Simulation summary

We ran r2SCAN on D022 Al3Ti(112) with one adsorbed H atom per cell (110 Å² surface cell) and found that its mean Al-H bond length between added atoms and the substrate is 1.91 Å and its mean Ti-H bond length between added atoms and the substrate is 1.86 Å. We ran r2SCAN on D022 Al3Hf(112) with one adsorbed H atom per cell (116 Å² surface cell) and found that its mean Al-H bond length between added atoms and the substrate is 1.84 Å and its mean Hf-H bond length between added atoms and the substrate is 1.95 Å.